Simulation summary

Os (P63/mmc), at 5 GPa by DFT-LDA → density of states within about 0.2 eV of the Fermi level 0.567 states/eV per atom, mean Fermi velocity 8.316 10⁵ m/s
Ta2NbCo9 (P4/mmm), [110] axis strained uniaxially by -1.5% by GGA-PBE → lattice constant a 3.613 Å, lattice constant c 10.99 Å, density 11.41 g/cm³, mean distance to the nearest neighbour 2.534 Å, shortest distance from Nb to its first shell of neighbours 2.534 Å, longest distance from Nb to its first shell of neighbours 2.575 Å
TiNbO4 (R-3m), cell parameters taken from HfNbO4 by SCAN → density of states within about 0.2 eV of the Fermi level 0.736 states/eV per atom, spin polarisation near the Fermi level 99.99 %, largest spin moment on one atom 0.554 μB
InGa5Te6, 2D sheet, +1.2% equibiaxial in-plane strain by CHGNet 0.3.0+D3(BJ) (machine-learned potential) → energy relative to the unstrained cell 0.633 meV/atom, mean in-plane stress, positive in tension 0.226 N/m
MgCoO2 (Pmmm) by SevenNet-l3i5 (machine-learned potential) → volume 9.8 Å³/atom
TaNb3As2N2 (Cm) by GGA-PBE → volume 14.2 Å³/atom
La2SnN2S2 (P-6m2) by r²SCAN → density 5.647 g/cm³, mean distance to the nearest neighbour 2.509 Å, lattice constant a 3.707 Å, lattice constant c 12.08 Å, mean distance from the Sn site to its 3 nearest neighbours 2.140 Å
Pb3Hf2TiO9 (P4/mmm) by MACE-MPA-0 (machine-learned potential) (remark: without LO-TO splitting) → top optical phonon 775 cm-1